| Compound | Symmetry | System | Method | Remark | Substitution energy [eV] |
|---|---|---|---|---|---|
| LaCuIrGe2 (lanthanum copper iridium germanide) | I-4m2 | Pd_Ir, 1 of 5 replaced | r2SCAN | - | -0.53 |
| MnN (manganese nitride) | I4/mmm | S_N, 1 of 16 replaced | PBEsol | - | 1.58 |
| δ-Al3Ni2 | - | Zn_Ni, 1 of 12 replaced | MACE-MPA-0 (machine-learned potential) | - | 1.58 |
| Zr5Ge3 (zirconium germanide) | P63/mcm | Sb_Ge, 1 of 12 replaced | r2SCAN+D3(BJ)-ATM+SOC | doubtful: it includes the strain energy of another functional's geometry | 0.34 |
| ordered LaPd2Sn1.5Ge0.5 | C222 | Mg_Sn (4-fold site), 1 of 9 replaced | SevenNet-l3i5 (machine-learned potential) | - | 0.09 |
| Hf3TiS5Se3 | Cm | P substituting for Se (next to 2 Hf and 1 Ti), 1 in 9 | HSE06+D3(BJ) | doubtful: it includes the strain energy of another functional's geometry | 2.54 |
| MoSi2 (molybdenum silicide) | Pnma | As_Si (10-fold site), 1 of 16 replaced | optB86b-vdW | doubtful: it includes the strain energy of another functional's geometry | 0.64 |
| Ti3Al | P63/mmc | Re substituting for Al, 1 in 6 | r2SCAN+SOC | - | 1.47 |